trigonal TiSSe (P-3m1, No. 164), bromine-on-sulfur substitution (Br_{S}), 1 in 8; PET-MAD-S 1.6 (machine-learned potential) (remark: doubtful: it includes the strain energy of another functional's geometry); substitutional energy -0.31 eV
trigonal gallium aluminum nitride GaAlN2 (P3m1, No. 156), silicon-on-nitrogen substitution (Si_{N}) (site 6 of 6), 1 in 24; PET-OMat-S (machine-learned potential); substitutional energy 6.19 eV
cubic Cd4Se3S (P-43m, No. 215), indium-on-cadmium substitution (In_{Cd}), 1 in 16; PW91 (remark: doubtful: it includes the strain energy of another functional's geometry); substitutional energy 0.63 eV
rhombohedral TiNbCN (R3m, No. 160), manganese-on-titanium substitution (Mn_{Ti}), 1 in 7; DFT-PBEsol; substitutional energy 3.37 eV
TaWSe2Te2 (P3m1), Br substituting for Se (next to 3 Ta), under +2% of biaxial strain in the (0001) plane, 1 in 8; r2SCAN+rVV10 (remark: doubtful: it includes the strain energy of another functional's geometry); substitutional energy -0.55 eV
C5Si (P3m1), Al substituting for C (site 5 of 5), under +0.75% of biaxial strain in the (0001) plane ({111} on the underlying cubic axes), 1 in 45; SevenNet-0 (machine-learned potential); substitutional energy 1.20 eV
Mg3Al2O6 (R3m), Ag substituting for Mg (site 2 of 3), 1 in 12; DFT-PBEsol; substitutional energy 6.50 eV
cubic barium ruthenium tantalum oxide Ba2RuTaO6 (Fm-3m, No. 225), germanium-on-tantalum substitution (Ge_{Ta}), 1 in 4; DFT-PBEsol; substitutional energy 5.64 eV
monoclinic Te2Se (C2, No. 5), bismuth-on-selenium substitution (Bi_{Se}), 1 in 8; PET-OMAD-S+D3(BJ) (machine-learned potential); substitutional energy 0.14 eV
In2GaAlN4 (I-4), Sn substituting for In (site 2 of 2), 1 in 8; DFT-PBEsol; substitutional energy 0.76 eV
tetragonal silver indium gallium telluride Ag2InGaTe4 (I-4, No. 82), cadmium-on-gallium substitution (Cd_{Ga}), 1 in 4; PET-OMat-S (machine-learned potential); substitutional energy 0.22 eV
InGaS2 (R3m), Ge substituting for Ga, 1 in 7; PBE+D3(BJ); substitutional energy 1.63 eV